At the r2SCAN+rVV10 level, Mn4SiTe2 (space group I4/mmm) shows an atomic volume of 23.1 Å3/atom.

At the r2SCAN+rVV10 level, cesium magnesium chloride (CsMgCl3) (space group P63/mmc) shows an atomic volume of 27.4 Å3/atom.